rhombohedral Cd5Se3Te2 [R3m], uniaxial [0001] strain of +1.5%, laterally clamped by N12 => energy relative to the unstrained cell 1.153 meV/atom, uniaxial stress, positive in tension 1.083 GPa
orthorhombic Cs2H2FCl3 [Fmm2], uniaxial [100] strain of +2.4%, laterally clamped by PET-OMat-S (machine-learned potential) => energy relative to the unstrained cell 0.927 meV/atom, uniaxial stress, positive in tension 0.430 GPa
InAl3P3As [Pmm2], -0.75% biaxial strain in the (001) plane by GGA-PBEsol => energy relative to the unstrained cell 0.879 meV/atom, mean in-plane stress, positive in tension -0.854 GPa
face-centered cubic Au, +3% biaxial strain in (111), no Poisson relaxation by SevenNet-0 (machine-learned potential) => energy relative to the unstrained cell 24.37 meV/atom, mean in-plane stress, positive in tension 6.538 GPa
Mg2V2O7 [P-1], +1.6% uniaxial strain along [100], other dimensions held by r²SCAN => energy relative to the unstrained cell 1.599 meV/atom, uniaxial stress, positive in tension 2.640 GPa
HgZn3STe3 [P3m1], +1.6% biaxial strain in the (10-10) plane by revPBE0 => energy relative to the unstrained cell 3.961 meV/atom, mean in-plane stress, positive in tension 1.363 GPa
trigonal Al5InAsSb5 [P3m1], +3% biaxial strain in (11-20), no Poisson relaxation by GGA-PBEsol => energy relative to the unstrained cell 19.80 meV/atom, mean in-plane stress, positive in tension 3.423 GPa
BiSAt [P21/m], +1.5% uniaxial strain along [100] by r2SCAN+D3(BJ) => energy relative to the unstrained cell 0.225 meV/atom, uniaxial stress, positive in tension 0.131 GPa
trigonal AlGa2NP2 [P3m1], +3% biaxial strain in (0001), no Poisson relaxation by PBEsol+D3 => energy relative to the unstrained cell 20.44 meV/atom, mean in-plane stress, positive in tension 5.971 GPa
rhombohedral Ge5SSe3Te [R3m], +1% biaxial strain in (0001), no Poisson relaxation by GGA-PBEsol => energy relative to the unstrained cell 1.936 meV/atom, mean in-plane stress, positive in tension 1.369 GPa
monoclinic SnGeSe4 [C2], uniaxial strain ε = -1% along [100] by r²SCAN => energy relative to the unstrained cell 0.119 meV/atom, uniaxial stress, positive in tension -0.128 GPa
Al [Fm-3m], -2.4% uniaxial strain along [111] by r²SCAN (remark: doubtful: the k-mesh, or the interpolation on it, may be too coarse) => energy relative to the unstrained cell 4.119 meV/atom, uniaxial stress, positive in tension -4.199 GPa
two-layer pseudowollastonite (CaSiO3), uniaxial [001] strain of +2.4%, laterally clamped by PET-MAD-S 1.6+D3(BJ) (machine-learned potential) => energy relative to the unstrained cell 3.845 meV/atom, uniaxial stress, positive in tension 3.897 GPa
Mg2SO [Cmmm], +5.4% shear strain between [010] and [100] by PET-OMAD-S+D3(BJ) (machine-learned potential) => energy relative to the unstrained cell 0.956 meV/atom, shear stress 0.511 GPa
rhombohedral KNbO3 [R3m], +1% biaxial strain in the (10-10) plane by r²SCAN => energy relative to the unstrained cell 1.228 meV/atom, mean in-plane stress, positive in tension 1.779 GPa
monoclinic GaHg2CuTe3S [Cm], +3.6% equibiaxial strain in (001) by N12 => energy relative to the unstrained cell 9.831 meV/atom, mean in-plane stress, positive in tension 1.517 GPa